Calculated properties

compound & space group & functional & remark & result \\
\hline
CuMg$_2$V$_2$O$_8$ & No. 14 & HSE06 & with a line 87% as strong at 661 cm⁻¹ & strongest infrared line in HSE06 825 cm⁻¹ \\
InSiS$_3$ & No. 162 & HSE06+D3 & - & strongest infrared line in HSE06 537 cm⁻¹; strength of the strongest infrared line in HSE06 971 km/mol per formula unit; strength per volume of all the infrared lines in HSE06 18.34 km/mol per Å³; share of the strongest infrared line in the strength of all, in HSE06 51 %; highest vibration at Γ, without the longitudinal shift, in HSE06 612 cm⁻¹ \\